Within PBE, ZrTiGe2Si2 (space group P2) (+1% biaxial strain in the (001) plane) is found to have a cell volume per atom of 16.7 Å^3/atom.